DFT results

When an In atom (bonded to 5 O; 3.92 Å from the defect) at interstitial H (charge +1; as a hydroxyl; nearest metals Ga at 2.3 Å, Zn at 2.6 Å, Ga at 2.9 Å, In at 3.1 Å and Ga at 3.2 Å) in amorphous In-Ga-Zn oxide (In:Ga:Zn = 2:2:1) is calculated with HSE06 on r²SCAN geometries (remark: such values missed their lab check, which had only other elements; a learned potential made the glass; includes a lasting rearrangement of the glass), the C_Q(¹¹⁵In) is -172 MHz.
We ran LAK on r²SCAN geometries on an In atom (bonded to 5 O; 2.54 Å from the defect) at an O vacancy holding two H (charge +2; as one H on metal and a hydroxyl; the missing O was bonded to 3 In and 1 Zn; nearest metals Zn at 2.1 Å, In at 2.1 Å, In at 2.2 Å, In at 2.7 Å and Zn at 2.8 Å) in amorphous indium zinc oxide with an atomic In:Zn ratio of 1:3 (remark: such values missed their lab check, which had only other elements; a learned potential made the glass) and found that its C_Q(¹¹⁵In) is 142 MHz.